compound; system; method; remark; electron affinity [eV]
Sc2SbAsSe3Te3; 2D sheet; DFT-LDA; doubtful; 4.15
ordered W0.5Mo0.5S2; 2D sheet; r²SCAN; -; 4.27
TiMo3S6Se2; 2D sheet, +2% biaxial strain in its plane; HSE; doubtful: the step to a band edge, which was taken from another method's bands, may not hold here; 5.79
Ge2SSe; sheet, +4% biaxial strain in its plane; DFT-LDA; -; 3.84
GeO; 2D sheet; SCAN; -; 2.97
PtSSe; sheet, -1.5% biaxial strain in its plane; DFT-LDA; -; 4.60
Sn3PbS2Se2; sheet, +0.75% biaxial strain in its plane; PBE0@PBE; doubtful; 2.78
WMo2Re2S10; sheet; GGA-PBE; -; 4.36
InS; 2D sheet, -1.2% uniaxial strain along a shortest lattice vector; GGA-PBEsol; -; 4.49
Bi2S3; 2D sheet; PBE+D4; -; 4.57
WSTe; 2D sheet; GGA-PBEsol; doubtful; 3.10
GaSe; 2D sheet, +4% biaxial strain in its plane; GGA-PBEsol; -; 4.50
ordered GaSe0.5S0.5; 2D sheet, +3% biaxial strain in its plane; HSE06@PBE; doubtful; 3.79
PdSe2; sheet; HSE06@PBE; -; 3.92
PbSe; sheet, +0.5% uniaxial strain in its plane, at right angles to a shortest lattice vector; rVV10; -; 3.46
HfPtSe4; 2D sheet; HSE03; -; 4.86
MoTe2; 2D sheet; GGA-PBEsol; -; 3.73
ordered In0.5Ga0.5S0.5Se0.5; 2D sheet; GGA-PBEsol; doubtful; 4.44
HfSe2; 2D sheet; r²SCAN; -; 4.90
SnO; 2D sheet; GGA-PBE; -; 2.35
ordered CuGaS0.5Se1.5; 2D sheet; GGA-PBE; doubtful; 5.17
ordered InSe0.75S0.25; 2D sheet, +2.4% biaxial strain in its plane; GGA-PBE; doubtful; 4.80
Ga3TeSeS; 2D sheet, +3% biaxial strain in its plane; GGA-PBEsol; -; 4.43
ordered W0.5Mo0.5Te2; 2D sheet, +1% biaxial strain in its plane; RPBE; -; 3.63